First-principles data

* TiN(100) (clean surface), inhibitor layer of pentanenitrile (bound by BuCN → C5H8N* + ½ H2), 1.78 nm² periodic slab model: rev-vdW-DF2//r²SCAN+rVV10 (remark: r2SCAN+rVV10 missed its lab check on layers' densities and losses) saturation density of molecules, until sites are exhausted or further molecules bind over 0.5 eV more weakly than the first 2.8 molecules per nm²
* methylated amorphous SiO2 as a model for SiOCH, with 2.8 Si–CH3 nm⁻² and 1.4 OH nm⁻², reaction Ru(tmm)(CO)3 → Ru(tmm)(CO)2* + CO (Ru(tmm)(CO)3 = tricarbonyl(trimethylenemethane)ruthenium) at a full inhibitor layer of acetic acid (bound by AcOH + OH* → C2H3O2* + H2O; 0.7 per nm²), 1.45 nm² supercell, gas pressure 10 Pa: transition-state theory on optB88-vdW//r²SCAN+rVV10 (remark: not checked against measurements; one patch of a glass that a learned potential made; the slab may have a lower form; with estimated vibrations) Arrhenius desorption energy E_des of the gaseous product, T = 250 °C 0.16 eV, log10 of the desorption rate constant of the gaseous product in s⁻¹ at 250 °C 12.4
* rock-salt titanium carbide: LAK (remark: not checked against measurements) total Fermi surface area, summed over both spins 13.3 Å⁻², ⟨vF⟩ 7.36 ×10⁵ m/s, N(EF) 0.117 states/(eV atom)
* 4H-silicon carbide, Ni on the Si site, most stable configuration of each charge state: HSE06 (remark: not checked against measurements) (-1/-2) charge transition level above the VBM at -1.5% hydrostatic volume change 2.344 eV, (-1/-2) charge transition level above the VBM at +1.5% hydrostatic volume change 2.264 eV, (-1/-2) charge transition level above the VBM at -2% biaxial strain in the (001) plane 2.252 eV, (-1/-2) charge transition level above the VBM at +2% biaxial strain in the (001) plane 2.168 eV, Fermi level above EV at which the stable charge state changes between -1 and -2, for the lowest-energy defect orientation at -1% strain under uniaxial stress along [100] 2.242 eV, Fermi level above EV at which the stable charge state changes between -1 and -2, for the lowest-energy defect orientation at +1% strain under uniaxial stress along [100] 2.259 eV
* F on O's site in amorphous In-Zn oxide (In:Zn = 2:1), at an O site originally bonded to In at 2.13 Å, In at 2.17 Å, In at 2.18 Å, In at 2.24 Å, Fermi level at the conduction band minimum, against ½F2 and ½O2: r²SCAN (remark: a learned potential made the glass; not checked against measurements; one site in one model) formation energy in charge state +1 -1.81 eV
* hydrogenated amorphous silicon carbide (SiC:H) with 42% H (modelled as Si40C44H60), one H2 molecule, at one cell's lowest site, centred 2.3 Å from the nearest atom of the undisturbed glass, closest contact H to H 2.07 Å: r²SCAN+rVV10 (remark: not checked against measurements; the glass is a bond-switching model) incorporation energy relative to the isolated gas species (negative if bound) -0.11 eV, ZPE correction to E_sol 0.07 eV
* pristine Ru(0001), Cl atom (in C3H7Cl2Si; bonded to Si, and to Ru of the surface; one of 2 alike) of reacted Si(nPr)Cl3 (split into C3H7Cl2Si (on Ru) and Cl (on Ru)), coverage = 0.99/nm2: r²SCAN on r²SCAN+rVV10 geometries (remark: other products may be lower) initial-state Bader charge of Cl (no core hole) -0.68 e, final-state Bader charge of Cl, including the core-hole charge -0.09 e, change in adsorbate Bader electron population from the ground state to the core-hole state (overestimates electron transfer) 0.64
* InGaZnO4 (amorphous, quench rate = 3 K/ps), O atom (neighbours Ga at 1.93 Å (which has 4 O), Ga at 1.98 Å (5 O), Zn at 2.06 Å (4 O), In at 2.33 Å (6 O); 2.44 Å from the defect) at an O vacancy (charge 0; the missing O was bonded to 1 In, 1 Ga and 2 Zn; nearest metals Zn at 1.4 Å, Zn at 1.7 Å, In at 2.3 Å, Ga at 2.7 Å and Ga at 3.1 Å): LAK with a full core hole on r²SCAN geometries (remark: such values missed their lab check; a learned potential made the glass; includes a lasting rearrangement of the glass) defect-induced shift of the same atom's O K-edge onset -0.14 eV, centre-of-gravity shift of the O K-edge absorption spectrum with respect to the same atom in the defect-free cell -0.30 eV
* +2 charged peroxide defect (self-trapped holes) in amorphous indium gallium zinc oxide (In:Ga:Zn = 2:1:2), charge +2, as a peroxide ion, with O bonded to In at 2.23 Å, In at 2.35 Å, and O bonded to Zn at 2.18 Å, In at 2.28 Å, In at 2.36 Å: r²SCAN (remark: a learned potential made the glass) d_O–O 1.488 Å, highest local vibrational mode frequency of the defect (harmonic, frozen host) 851 cm^-1, avg. Bader charge per atom of that O -0.70 e
* gas-phase dissociative ionization e⁻ + Nb(NtBu)F3 → NbF3⁺ + NtBu + 2 e⁻: ωB97M-V//ωB97X-D3(BJ) (remark: not checked against measurements) thermodynamic energy threshold E_thr at 0 K 13.84 eV
* clean GaAs(001) β2(2×4), reaction Zn(CH3)2(g) → ZnCH3* + CH3* (dissociative adsorption; ZnCH3 goes to the As atom and CH3 to the Ga atom) at a threefold atom at the trench's edge and the dimer atom that it bears (bare Ga and bare As), 2.55 nm² simulation cell: r²SCAN+rVV10 Zn-As internuclear distance across the new bond in the optimized product structure 2.33 Å, C-Ga internuclear distance across the new bond in the optimized product structure 1.96 Å
* gas-phase reaction Te(OtBu)2 → Te(OH)(OtBu) + Me2C=CH2: CCSD(T)//PBE0-D3(BJ) (remark: not checked against measurements) ΔH_298K for the reaction 70.9 kJ/mol